Computed values

Within LDA, CrSBr (space group Pmmn) is found to have a volume of 20.7 Å³/atom.
trigonal TaMoN2 (space group P-3m1) was studied in PBEsol, where its energy of formation equals -0.86 eV/atom.
Within PBEsol, the (11-20) surface of LiNbO2 (space group P63/mmc) (4.4 Å film) (remark: doubtful: it includes the strain energy of another functional's geometry) is found to have a surface energy of 2.57 J/m2.
Experimentally, bulk Si3N4 (amorphous) has a band gap of 5.0 eV (298 K). Within HSE06@PBE, the (0001) surface of beta-Si3N4 (space group P63/m) (5.8 Å film) is found to have a calculated band gap of 3.68 eV.
trigonal ZnSiN2 (space group P3m1) was studied in r²SCAN, where its volume equals 10.5 Å³/atom.
Within HSE06, a sheet of tetradymite (Bi2Te2S) (space group R-3m) (1 layer) is found to have an electron affinity of 4.39 eV.
trigonal Mg5CdS6 (space group P31m) was studied in PBEsol+D3, where its volume equals 22.9 Å³/atom.
Within PBEsol, Pt3S2Se4 (space group C2/m) (remark: without LO-TO splitting) is found to have a top optical phonon of 313 cm-1.
A neutral vacancy on the phosphorus sublattice (V(P)) in orthorhombic Al4PAs3 (space group Pmm2) (32-atom cell, from the pure elements) was studied in PBEsol, where its defect formation energy equals 4.15 eV.
A neutral vacancy on the zinc sublattice (V(Zn)) in tetragonal Zn2SSe (space group P-4m2) (under +3% of biaxial strain in the (001) plane, 32-atom cell) was studied in PBE (remark: doubtful: the moment doesn't fit the electron count, so bands are partly filled on this k-mesh), where its net spin moment of the cell equals 0.875 μB and its largest spin moment on one atom equals 0.098 μB.
Within PBE, hexagonal TiSiC2 (space group P63mc) is found to have a mean electron mass of 0.39 m_e.
Within WC, D03 Fe3Ni is found to have a density of states within about 0.4 eV of the Fermi level of 0.981 states/eV per atom, a spin polarisation near the Fermi level of -53.46 % and a largest spin moment on one atom of 2.728 μB.
Within GFN1-xTB (tight binding), monoclinic Ge9Si (space group Cm) is found to have a calculated gap between filled and empty levels of 0.052 eV.
Within PBE+U, CoFe2O4 (space group Fd-3m) is found to have a largest spin moment on one atom of 4.210 μB.
Within r²SCAN, a nitrogen-for-selenium substitution (N(Se)) (site 3 of 4) in monoclinic HfTiSe4 (space group Pc) (1 in 16) is found to have a lattice constant a of 6.297 Å, a lattice constant b of 6.486 Å, a lattice constant c of 6.632 Å, a mean distance from the doped site to its 3 nearest neighbours of 2.000 Å and a change in volume per atom of -0.085 %.
A germanium-for-antimony substitution (Ge(Sb)) in tetragonal InAlSb2 (space group P-4m2) (1 in 16) was studied in PBEsol, where its lattice constant a equals 4.438 Å, its lattice constant c equals 6.366 Å, its mean distance from the doped site to its 4 nearest neighbours equals 2.551 Å and its change in volume per atom equals -1.370 %.